Computed values

monoclinic PdP6H12O4 (C2/m, No. 12) | GGA-PBEsol | D(E) averaged from about 0.4 eV below to about 0.4 eV above EF 0.139 states/eV per atom
trigonal W3PtS2Se6 (P3m1, No. 156) | GFN1-xTB (tight binding) | D(E) averaged from about 0.4 eV below to about 0.4 eV above EF 0.217 states/eV per atom